{"formula": "amorphous In-Zn oxide (In:Zn = 1:2)", "case": "Zn atom (bonded to 4 O at 1.93 to 2.07 Å), defect-free, quenched sample 5", "xc": "r²SCAN with semicore states", "remark": "such values missed their lab check; a learned potential made the glass", "zinc-67 quadrupolar coupling C_Q [MHz]": -16.9}
{"formula": "Ga-Zn-O in the amorphous phase (Ga:Zn at. ratio 1:5)", "case": "Zn atom (bonded to 5 O; to 4 O without the defect; 2.36 Å from the defect) at interstitial H (charge -1; as a hydroxyl; nearest metals Zn at 2.2 Å, Zn at 2.3 Å, Zn at 2.3 Å, Zn at 2.4 Å and Zn at 2.5 Å)", "xc": "HSE06 on r²SCAN geometries", "remark": "such values missed their lab check; a learned potential made the glass; it may ionize in a larger cell; metals trap two of the electrons, and in HSE06 such forms are almost never as stable as charge +1", "zinc-67 quadrupolar coupling C_Q [MHz]": 17.1}
{"formula": "amorphous In-Ga-Zn oxide (In:Ga:Zn = 5:1:6)", "case": "Zn atom (bonded to 4 O; 3.70 Å from the defect) at an O vacancy (charge +2; the missing O was bonded to 2 In and 1 Ga; nearest metals Ga at 1.8 Å, In at 2.4 Å, In at 2.6 Å, Zn at 3.2 Å and In at 3.5 Å)", "xc": "r2SCAN meta-GGA", "remark": "such values missed their lab check; a learned potential made the glass", "zinc-67 quadrupolar coupling C_Q [MHz]": 19.7, "electric field gradient asymmetry parameter": 0.80}
{"formula": "Ga-Zn-O in the amorphous phase (Ga:Zn at. ratio 5:1)", "case": "Zn atom (neighbours O at 1.91, 1.95, 1.99 and 2.03 Å; nearest metal Ga at 2.83 Å; 2.49 Å from the defect) at an O vacancy (charge +2; the missing O was bonded to 2 Ga and 1 Zn; nearest metals Ga at 2.0 Å, Ga at 2.1 Å, Zn at 2.5 Å, Ga at 3.6 Å and Zn at 3.7 Å)", "xc": "LAK on r²SCAN geometries", "remark": "such values missed their lab check; a learned potential made the glass", "zinc-67 quadrupolar coupling C_Q [MHz]": 17.8, "electric field gradient asymmetry parameter": 0.44}
{"formula": "Ga-Zn-O in the amorphous phase (Ga:Zn at. ratio 1:1)", "case": "Zn atom (bonded to 4 O at 1.89 to 2.01 Å), defect-free quenched configuration #3", "xc": "r²SCAN with semicore states", "remark": "such values missed their lab check; a learned potential made the glass", "zinc-67 quadrupolar coupling C_Q [MHz]": -20.0}
{"formula": "amorphous In-Ga-Zn-O (In:Ga:Zn = 1:3:2)", "case": "Zn atom (neighbours O at 1.91, 2.01 and 2.05 Å; H at 1.64 Å; nearest metal Ga at 3.00 Å; 1.64 Å from the defect) at an O vacancy with one H 2.1 Å away (charge -1; as H on metal; the missing O was bonded to 1 In, 1 Ga and 1 Zn; the metals nearest to the vacant site are Zn at 1.5 Å, Ga at 1.6 Å, In at 2.4 Å, Ga at 3.1 Å and Zn at 3.3 Å)", "xc": "LAK on r²SCAN geometries", "remark": "such values missed their lab check; a learned potential made the glass; the structure isn't a minimum in HSE06; metals trap two of the electrons, and in HSE06 such forms are almost never as stable as charge +1", "zinc-67 quadrupolar coupling C_Q [MHz]": -23.5, "electric field gradient asymmetry parameter": 0.69}
{"formula": "In-Zn-O in the amorphous phase (In:Zn at. ratio 1:5)", "case": "Zn atom (bonded to 4 O; 3.97 Å from the defect) at interstitial H (charge -1; as H on metal; nearest metals Zn at 1.6 Å, Zn at 1.7 Å, Zn at 2.4 Å, Zn at 2.5 Å and In at 3.1 Å)", "xc": "r2SCAN meta-GGA", "remark": "such values missed their lab check; a learned potential made the glass; usually not the lowest form at this charge; the sign means little, as η is near 1", "zinc-67 quadrupolar coupling C_Q [MHz]": -25.3, "electric field gradient asymmetry parameter": 0.90}
{"formula": "amorphous In-Ga-Zn-O (In:Ga:Zn = 2:3:1)", "case": "Zn atom (bonded to 5 O at 1.92 to 2.23 Å), defect-free quenched configuration #5", "xc": "LAK on r²SCAN geometries", "remark": "such values missed their lab check; a learned potential made the glass", "zinc-67 quadrupolar coupling C_Q [MHz]": 22.5}
{"formula": "amorphous Ga-Zn oxide (Ga:Zn = 1:2)", "case": "Zn atom (bonded to 4 O; 3.56 Å from the defect) at an O vacancy (charge +2; the missing O was bonded to 1 Ga and 3 Zn; nearest metals Ga at 1.8 Å, Zn at 2.2 Å, Zn at 2.3 Å, Zn at 2.3 Å and Zn at 3.1 Å)", "xc": "LAK on r²SCAN geometries", "remark": "such values missed their lab check; a learned potential made the glass", "zinc-67 quadrupolar coupling C_Q [MHz]": 39.3}
{"formula": "amorphous In-Ga-Zn-O (In:Ga:Zn = 5:1:3)", "case": "Zn atom (neighbours O at 1.95, 1.95 and 2.03 Å; H at 1.63 Å; nearest metal Zn at 2.70 Å; 1.63 Å from the defect) at an O vacancy holding one H (charge +1; as H on metal; the missing O was bonded to 2 In and 2 Zn; nearest metals Zn at 1.9 Å, Zn at 2.0 Å, In at 2.2 Å, In at 2.4 Å and Ga at 3.3 Å)", "xc": "r2SCAN meta-GGA", "remark": "such values missed their lab check; a learned potential made the glass", "zinc-67 quadrupolar coupling C_Q [MHz]": -17.2, "electric field gradient asymmetry parameter": 0.64}
{"formula": "amorphous In-Ga-Zn-O (In:Ga:Zn = 3:1:1)", "case": "Zn atom (bonded to 4 O; 3.85 Å from the defect) at an O vacancy holding two H (charge 0; as two H on metals; the missing O was bonded to 1 In and 2 Ga; nearest metals Ga at 2.0 Å, Ga at 2.2 Å, In at 2.7 Å, In at 3.4 Å and In at 3.6 Å)", "xc": "r2SCAN meta-GGA", "remark": "such values missed their lab check; a learned potential made the glass", "zinc-67 quadrupolar coupling C_Q [MHz]": -12.6, "electric field gradient asymmetry parameter": 0.40}
{"formula": "amorphous In-Ga-Zn-O (In:Ga:Zn = 2:1:2)", "case": "Zn atom (neighbours O at 1.92, 1.95 and 2.08 Å; H at 1.62 Å; nearest metal In at 2.83 Å; 1.62 Å from the defect) at an O vacancy holding one H (charge -1; as H on metal; the missing O was bonded to 3 In and 1 Zn; nearest metals In at 1.8 Å, In at 2.2 Å, Zn at 2.2 Å, In at 2.3 Å and Zn at 3.7 Å)", "xc": "LAK on r²SCAN geometries", "remark": "such values missed their lab check; a learned potential made the glass; it may ionize in a larger cell; metals trap two of the electrons, and in HSE06 such forms are almost never as stable as charge +1", "zinc-67 quadrupolar coupling C_Q [MHz]": 28.0, "electric field gradient asymmetry parameter": 0.14}